Calculated properties

Task: estimate the hybrid DFT (HSE06) result for trigonal Mg1 S1 Se3 Zn3(112̄0) surface (P3m1) (6.0 Å film).
Answer: calculated bandgap energy 3.48 eV

Task: estimate the DFT (PBEsol) result for a (100) slab of tetragonal copper bismuth oxide (Bi₂CuO₄) (I4/mmm) (5.9 Å film).
Answer: surface formation energy 0.83 J m-2

Q: What does r²SCAN+SOC give for VW7Mo4Pd4 (I4mm) (remark: doubtful: the average over energy may be far from the value at the Fermi level itself, and can even change the other way)?
A: The electronic DOS in a window of about ±0.4 eV centered on the Fermi energy is 0.682 states/eV per atom.

Task: estimate the r²SCAN+rVV10 result for tetragonal Ni2 P2 Yb1(100) surface (I4/mmm) (7.7 Å film).
Answer: E_vac − E_F 4.03 eV

Q: What does DFT (PBEsol) give for Al2O3 (P63/mmc)?
A: The formation energy is -3.00 eV atom⁻¹.
In the lab, Al2O3 (phase not stated) shows a formation enthalpy of -1676 kJ/mol (298.15 K).

Task: estimate the SevenNet-0+D3(BJ) (machine-learned potential) result for a neutral gallium vacancy (site 6 of 6) in trigonal Al1 Ga3 P4 (P3m1) (48-atom cell, from the pure elements).
Answer: E_form 3.04 eV

Task: estimate the r²SCAN+SOC result for ZrTiPd6 (P63/mmc).
Answer: formation energy -0.75 eV atom⁻¹

Q: What does DFT (r2SCAN) give for fluorine substituting for oxygen in quadruple perovskite LaRu₄Cu₃O₁₂ (1 in 24)?
A: The electronic DOS in a window of about ±0.4 eV centered on the Fermi energy is 0.740 states/eV per atom.